Computed values

1. ordered Ge₀.₅Si₀.₅O₂ (#82), In_Si, with 12.5% indium: r2SCAN a-axis length 5.020 Å, c-axis lattice parameter 7.474 Å, average nearest-neighbor distance at the 4-coordinate dopant site 2.019 Å, ΔV/V (per-atom volumes) 2.841 %
2. ordered In₀.₆Ga₀.₄As₀.₄Sb₀.₆ (#119): r2SCAN+rVV10 computed band gap 0.0 eV
3. alpha-Rb2Te (Pnma), (010) surface, 5.5 Å film: r2SCAN+D3(BJ)-ATM electron affinity χ 1.0 eV [experiment: Rb2Te (phase not stated): electron affinity = 0.5 eV]
4. MoGeO2 (R-3m), (11-20) surface, 5.6 Å film: r2SCAN specific surface energy 0.9 J m-2
5. Cr₂Rh₂C, slab model of the (101̄1) surface, thickness ≈ 9 Å, indices referred to the ordered cell: PBEsol E_vac − E_F 4.7 eV
6. Hf₄CuZn₃ (#123), neutral Cu_Hf (14-fold site), cell size N_atoms = 32: vdW-DF2 N(E) within ~0.4 eV of E_F 0.726 states/eV per atom
7. RhAgP2O8 (C2/m), neutral O vacancy (site 2 of 3), 36-atom cell: PBEsol N(E) within ~0.4 eV of E_F 0.470 states/eV per atom, spin polarisation near the Fermi level -0.48 %, net μ_spin per cell 0.172 μ_B, largest atomic spin magnetic moment 0.074 μ_B
8. Ti₄ZnN₃ (#194), Bi_Ti (6-fold site), with 3.12% bismuth: HSE06 N(E) within ~0.4 eV of E_F 0.342 states/eV per atom
9. LaSbO4 (C2/c): HISS computed largest E_g near the Fermi energy 4.962 eV, computed HOMO-LUMO energy gap ΔE_HL 4.962 eV
10. Ba₂IrAuGe(110) slab (#129), film 6.5 angstroms in thickness: HSE06 E_vac − E_F 2.4 eV
11. In4GaAsSb4 (Imm2): HISS electron band mass 0.03 m_e
12. PtCu₂Al(110) slab (#216), film 6.3 angstroms in thickness: r2SCAN+SOC (remark: doubtful: it includes the strain energy of another functional's geometry) specific surface energy 1.6 J m-2